Calculated properties

Ti-Pt-Sn compound Ti2Pt9Sn in P4/mmm by isotropic Eliashberg theory in r2SCAN => superconducting critical temperature T_c (isotropic Migdal–Eliashberg, r2SCAN) 0.0 K
Se1 Te2 Zn3 in Cc by phonons at Γ and the response to a field (r2SCAN+rVV10) => relative permittivity ε_r (static, AMSET input) 10.1, effective polar-optical-phonon (POP) energy 27 meV
Ge1 In2 Mg1 N4 in Pc by r2SCANh => magnetic moment 0.00 μB/atom
Zr4N3 (zirconium nitride) in I4/mmm by r²SCAN => formation energy -1.68 eV/atom
K1 Na1 Sb2 Se4 in P-1 by r2SCAN+rVV10 => ρ_calc 4.51 g/cm^3, formation energy with respect to competing phases 19 meV/atom, cohesive energy per atom 3.07 eV/atom
K5Sr2O2 (potassium strontium oxide) in P4/mmm, wavelength: 633, thickness: 10 by r²SCAN => smallest principal value of ħω_p 0.52 eV, ratio of the second-largest to the largest principal plasma energy 1, reflectance at 633 nm 91 %, plasmonic FOM (−Re ε/Im ε) at 633 nm 10.00, color coordinate L* 94, CIELAB a* -5
Ag2 Ge1 Mg1 Te4 in I-42m, temperature: 300, bands: hse06, carriers: holes, doping: 19 by AMSET without the carriers' screening of phonons (r2SCAN's bands fitted to HSE06's, with spin-orbit coupling) => S (AMSET, p = 10¹⁹ cm⁻³, T = 300 K) 222 μV/K, AMSET power factor S²σ at optimal hole doping at 300 K 11.6 μW/(cm K²), p-type PF_max (AMSET, best axis, 300 K) 11.6 μW/(cm K²), p-type power factor anisotropy at 300 K (AMSET, best-axis peak over worst-axis value at the same doping) 1.0, maximum p-type thermoelectric figure of merit at 300 K (assumed κ_L) 0.23
Cs2LiAs7 in R3m, (21-31) surface by r2SCAN+rVV10 (remark: perhaps lowered by a distortion) => surface energy per unit area 0.24 J/m^2
Na2CuNpO4 (sodium copper neptunium oxide) in Cmmm, temperature: 300 by Boltzmann equation in PET-OMat, on a structure that the potential relaxed and DFT didn't => relative coherence contribution to the lattice thermal conductivity at 300 K (BTE, machine-learned potential) 9.00 %, MLIP-BTE ratio of four-phonon to total scattering for heat-conducting modes at T = 300 K 17.0 %, mean free path above which phonons carry half of the heat at 300 K (Boltzmann transport, machine-learned potential) 7.8 nm, aa component of the lattice thermal conductivity tensor at 300 K (phonon Boltzmann equation, ML interatomic potential) 0.85 W/m-K, κ_lat along the b axis at 300 K from the phonon Boltzmann equation with a machine-learned potential 2.69 W/m-K, c-axis lattice thermal conductivity at 300 K from the Boltzmann transport equation with a machine-learned potential 3.05 W/m-K
Nd3Th4N7 (neodymium thorium nitride) in R3, wavelength: 633, thickness: 10 by PBEsol => smallest principal value of ħω_p 4.76 eV, ratio of the second-largest to the largest principal plasma energy 1, width of the transparency window above the lowest plasmon 0.00 eV, reflectance at 633 nm 15 %, plasmonic FOM (−Re ε/Im ε) at 633 nm 0.00, color coordinate L* 41
TiTaO4 (titanium tantalum oxide) in Cmmm by r2SCAN+rVV10 => cell volume per atom 11.1 A^3/atom
YTc3Si2 in Cccm by r2SCAN+rVV10 (remark: the magnetic order is undecided) => largest atomic magnetic moment 0.37 μB, μ_0M_s 0.00 T, absolute spin polarisation at the Fermi level 0.00 %, energy advantage of parallel spin alignment over the best alternative arrangement -2 meV per magnetic atom